DFT results

Formula  Symmetry  System  Theory  Remark  Result
tetragonal Al3Ti  No. 139  Sn_Al, the lowest of the inequivalent sites  RPBE on r²SCAN geometries  not checked against measurements  solution energy (against bulk Sn and bulk Al) 0.42 eV
barium interstitial in hydrogenated SiCN glass, 39 at.% hydrogen  -  charge 0, mean over cells' lowest sites  HSE06 on r²SCAN geometries  not checked against measurements; the glass is a bond-switching model  solution energy (against a free Ba atom) -2.62 eV
cubic HfN  No. 225  F at a vacancy trap on the Hf sublattice, F next to 3 Hf and 4 N, including the vacancy's formation, F taken from F2 gas, removed Hf referred to the pure element  RPBE on rescaled r²SCAN geometries  not checked against measurements  solution energy (without zero-point energy) 0.26 eV; solution energy (with zero-point energy from r2SCAN) 0.32 eV
amorphous SiO2 (densified)  -  one N2 molecule, at one cell's lowest site, centred 2.56 Å from the nearest atom of the undisturbed glass, closest contact N to O 2.74 Å  r²SCAN on r²SCAN+rVV10 geometries  not checked against measurements; the glass is a bond-switching model  solution energy (from the free gas, negative if bound) 0.27 eV
hexagonal NTa  No. 189  F at a vacancy trap on the Ta sublattice, the lowest of the inequivalent Ta sites, F next to 3 Ta and 6 N, including the vacancy's formation, F taken from HF with release of H2, removed Ta referred to the pure element  r²SCAN+rVV10 on rescaled r²SCAN geometries  not checked against measurements  solution energy (without zero-point energy) 3.02 eV; solution energy (with zero-point energy from r2SCAN) 3.00 eV
porous low-k organosilicate glass (SiCOH) with two methyl groups per three Si atoms (simulated as Si27C18O45H54)  -  one NH3 molecule, at one cell's lowest site, centred 2.56 Å from the nearest atom of the undisturbed glass, closest contact H to O 2.30 Å  r²SCAN+rVV10  not checked against measurements; the glass is a bond-switching model  solution energy (from the free gas, negative if bound) -0.38 eV; zero-point correction to the solution energy 0.05 eV
non-crystalline SiO2 with 1 mol of OH per 6 mol of Si (simulation cell Si36O75H6)  -  one Kr atom, at one cell's lowest site, centred 3.48 Å from the nearest atom of the undisturbed glass, closest contact Kr to O 3.50 Å  r²SCAN on r²SCAN+rVV10 geometries  not checked against measurements; the glass is a bond-switching model  solution energy (from the free gas, negative if bound) -0.12 eV
an extra Mo atom in amorphous Ru37Ta37N26  -  relaxed from the largest voids, mean over sites  r²SCAN  not checked against measurements; a learned potential made the glass  solution energy (against bulk Mo) 1.31 eV
an extra Li atom in amorphous Al2SiO5  -  charge +1, Fermi level at mid-gap, mean over cells' lowest sites  DD-PBE0 on r²SCAN geometries  not checked against measurements; a learned potential made the glass  solution energy (against a free Li atom) -4.53 eV
Al3Sc  Pm-3m  La on Sc's site, rich limits set by the pure elements or spontaneous vacancies, ignoring other compounds  RPBE on r²SCAN geometries  not checked against measurements  solution energy (Al-rich, La from bulk La) -0.68 eV; solution energy (Sc-rich, La from bulk La) 1.07 eV
cubic W  No. 223  F bound to a monovacancy, the lowest of the inequivalent W sites, F next to 3 W, including the vacancy's formation, F taken from HF with release of H2  r²SCAN+rVV10 on rescaled r²SCAN geometries  not checked against measurements  solution energy (without zero-point energy) 5.27 eV; solution energy (with zero-point energy from r2SCAN) 5.21 eV
organosilicate glass (SiCOH) with one methyl group to three Si (modelled as Si30C10O55H30)  -  one N2 molecule, at one cell's lowest site, centred 2.64 Å from the nearest atom of the undisturbed glass, closest contact N to H 2.83 Å  rev-vdW-DF2 on r²SCAN+rVV10 geometries  not checked against measurements; the glass is a bond-switching model  solution energy (from the free gas, negative if bound) -0.22 eV
cubic CTi  No. 225  Ag_C, rich limits set by the pure elements or spontaneous vacancies, ignoring other compounds  r²SCAN  not checked against measurements  solution energy (Ti-rich, Ag from bulk Ag) 4.43 eV; solution energy (C-rich, Ag from bulk Ag) 5.23 eV
interstitial Zn in amorphous Si4O5N2  -  charge +1, Fermi level at mid-gap, mean over cells' lowest sites  r²SCAN+rVV10 on r²SCAN geometries  not checked against measurements; a learned potential made the glass; charge or spin leaves the guest in some cells  solution energy (against bulk Zn) 1.12 eV; solution energy (against a free Zn atom) -0.57 eV
cubic Al  No. 225  N bound to a monovacancy, N next to 4 Al, including the vacancy's formation, N taken from NH3 with release of H2  PBEsol on rescaled r²SCAN geometries  not checked against measurements; a site further from the vacancy may bind it more  solution energy (without zero-point energy) 1.12 eV; solution energy (with zero-point energy from r2SCAN) 0.72 eV
Ta2C  P-3m1  Al on Ta's site, rich limits set by the pure elements or spontaneous vacancies, ignoring other compounds  optB86b-vdW on r²SCAN geometries  not checked against measurements  solution energy (Ta-rich, Al from bulk Al) 1.75 eV; solution energy (C-rich, Al from bulk Al) 0.75 eV
MoC  P-6m2  Ru on C's site, rich limits set by the pure elements or spontaneous vacancies, ignoring other compounds  optB86b-vdW on r²SCAN geometries  not checked against measurements; may not be converged with the cell's size  solution energy (Mo-rich, Ru from bulk Ru) 6.46 eV; solution energy (C-rich, Ru from bulk Ru) 6.91 eV
hexagonal Si2Ta  No. 180  W_Ta, rich limits set by the pure elements or spontaneous vacancies, ignoring other compounds  PBEsol on r²SCAN geometries  not checked against measurements  solution energy (Ta-rich, W from bulk W) 0.65 eV; solution energy (Si-rich, W from bulk W) -1.09 eV
cubic NTi  No. 225  Cu_N, rich limits set by the pure elements or spontaneous vacancies, ignoring other compounds  PBEsol on r²SCAN geometries  not checked against measurements  solution energy (Ti-rich, Cu from bulk Cu) 3.43 eV; solution energy (N-rich, Cu from bulk Cu) 5.97 eV
orthorhombic NiSi  No. 62  F at a vacancy trap on the Si sublattice, F next to 3 Ni, including the vacancy's formation, F taken from HF with release of H2, removed Si referred to the pure element  PBEsol on rescaled r²SCAN geometries  not checked against measurements  solution energy (without zero-point energy) 3.33 eV; solution energy (with zero-point energy from r2SCAN) 3.26 eV
Si2N2O (amorphous)  -  one Ar atom, at one cell's lowest site, centred 2.67 Å from the nearest atom of the undisturbed glass, closest contact Ar to O 2.79 Å  r²SCAN on r²SCAN+rVV10 geometries  not checked against measurements; a learned potential made the glass  solution energy (from the free gas, negative if bound) 0.41 eV
tetragonal Al2Cu  No. 140  Br at a vacancy trap on the Cu sublattice, Br next to 6 Al and 2 Cu, one Al atom moved from its own site to a site of Cu, including the vacancy's formation, Br taken from Br2 gas, removed Cu referred to the pure element  r²SCAN+rVV10 on rescaled r²SCAN geometries  not checked against measurements  solution energy (without zero-point energy) 2.41 eV; solution energy (with zero-point energy from r2SCAN) 2.42 eV
single added Ru atom in borophosphosilicate glass of composition B:P:Si = 3:2:14  -  charge +1, Fermi level at mid-gap, mean over cells' lowest sites  PBEsol on r²SCAN geometries  not checked against measurements; the glass is a bond-switching model  solution energy (against bulk Ru) 5.31 eV; solution energy (against a free Ru atom) -2.46 eV
tetragonal Si2W  No. 139  B_i, most stable site, B next to 4 Si and 4 W, B taken from B2H6 with release of H2  r²SCAN  not checked against measurements  solution energy (without zero-point energy) 2.88 eV; solution energy (with zero-point energy) 2.56 eV
ZrN  Fm-3m  interstitial Mn  optB86b-vdW on r²SCAN geometries  not checked against measurements  solution energy (against bulk Mn) 6.59 eV
Si28B6P4O75 glass (a borophosphosilicate with Si, B and P in the atomic proportions 14:3:2)  -  one triplet O2 molecule, at one cell's lowest site, centred 2.84 Å from the nearest atom of the undisturbed glass, closest contact O to O 2.87 Å  r²SCAN+rVV10  not checked against measurements; the glass is a bond-switching model; the search can miss sites where the gas takes an electron or reacts  solution energy (from the free gas, negative if bound) -0.25 eV; zero-point correction to the solution energy 0.03 eV
Ta3N5 (amorphous)  -  one H2O molecule, at one cell's lowest site, centred 2.43 Å from the nearest atom of the undisturbed glass, closest contact H to N 1.54 Å  PBE0-D3(BJ) on r²SCAN+rVV10 geometries  not checked against measurements; a learned potential made the glass; for the intact gas, which may also react with the glass  solution energy (from the free gas, negative if bound) -1.45 eV
tetragonal Ta  No. 136  Si_i  r²SCAN  not checked against measurements  solution energy (against bulk Si) 1.16 eV
cubic AlNi  No. 221  Hf_Al, rich limits set by the pure elements or spontaneous vacancies, ignoring other compounds  r²SCAN  not checked against measurements  solution energy (Ni-rich, Hf from bulk Hf) -0.43 eV; solution energy (Al-rich, Hf from bulk Hf) 0.63 eV
cubic Al2Au  No. 225  O_i, most stable site, O next to 2 Al, O taken from O2 gas  PBEsol on rescaled r²SCAN geometries  not checked against measurements  solution energy (without zero-point energy) -1.65 eV; solution energy (with zero-point energy from r2SCAN) -1.62 eV
tetragonal AlN2Ti  No. 141  Co_N, an ordered alloy  r²SCAN  not checked against measurements  solution energy (against bulk Co and N2) 7.75 eV
Al2SiO5 (amorphous)  -  one He atom, at one cell's lowest site, centred 2.5 Å from the nearest atom of the undisturbed glass, closest contact He to O 2.65 Å  PBE0-D3(BJ) on r²SCAN+rVV10 geometries  not checked against measurements; a learned potential made the glass; bonds of the glass change; counted from a lower form of the glass  solution energy (from the free gas, negative if bound) 0.06 eV